DFT results

According to vdW-DF-cx, SrMgAl4 (space group P6/mmm) (+2% uniaxial strain along [11-20], other dimensions held) (remark: doubtful: the k-mesh, or the interpolation on it, may be too coarse) has an elastic strain energy of 2.008 meV atom⁻¹ and a stress along the uniaxial loading direction (positive for tension) of 1.667 GPa.
At the DFT (r2SCAN) level, CuPd$_2$Zn (space group Fm-3m, cubic) (+1.6% biaxial strain in the (110) plane) shows a cell volume per atom of 13.8 A^3/atom.
At the DFT (r2SCAN) level, GaAg$_2$Ce (space group Fm-3m, cubic) shows a cell volume per atom of 21.2 A^3/atom.
According to DFT (PBEsol), Bi$_2$SnIn$_5$SbTe (space group P1, triclinic) has a transverse acoustic velocity v$_T$ in polycrystalline form of 1.603 km s⁻¹ and a Debye temperature Θ$_D$ from the average sound velocity of 161.0 K.